Formula; Space group; Case; Theory; Result
CaYGa2Si2; P-6m2; -; r²SCAN; volume 21 Å^3/atom
LaPt2Al3; P6/mmm; -; r²SCAN+rVV10; magnetization M 0.0 μB/atom
CsCl-type CaHg; Pm-3m; wavelength: 633, thickness: 10; PBEsol, from the optical spectrum; plasma frequency of the conduction electrons 6.41 eV
NiSiSe; P2_13, #198; -; r²SCAN; formation enthalpy -0.3 eV atom⁻¹